Calculations on interstitial carbon impurity at an asymmetric coincidence boundary (Σ33, 33.6°) with (-2 -13 5)/(-3 -3 2) planes in bcc molybdenum (site ranked 8 of 76 by stability with a machine-learned interatomic potential (1 = most stable), 0.72 solute atoms/nm²) with r²SCAN (remark: not checked against measurements) yield a segregation energy from its most stable site in bulk Mo (negative if bound) of -1.76 eV.